{"compound": "SrPd2In", "space_group": "P63/mmc", "method": "r2SCAN meta-GGA", "a [angstrom]": 4.619, "c [angstrom]": 10.28, "mass per unit volume [g/cc]": 7.263, "nearest-neighbor distance averaged over all atoms [angstrom]": 2.815, "min. internuclear distance [angstrom]": 2.719}
{"compound": "MgPtPd2", "space_group": "P4/mmm", "method": "HSE03", "near-Fermi-level density of states (DOS, window half-width ≈ 0.4 eV) [states/eV per atom]": 0.636}
{"compound": "HfZr4Zn(110) slab", "space_group": "P4/mmm", "system": "slab thickness = 6.6 Å", "method": "HSE06 hybrid DFT", "calculated E_gap [eV]": 0.0}
{"compound": "Nb2WMo", "space_group": "P4/mmm", "method": "PET-OMat-S (machine-learned potential)", "lowest zone-center optical phonon frequency (negative if imaginary) [cm-1]": 121.8}